Compound, Space group, Theory, Mixing enthalpy with respect to C2/m Pb3SSe2 and C2/m Pb3STe2 [meV/atom]
Pb6S2TeSe3, "C2, no. 5", HSE06, 6.426